DFT results

crystal & symmetry & method & theoretical energy gap [eV] \\
\hline
LaSnH & Cmcm & DFT-HSE06 & 0.00 \\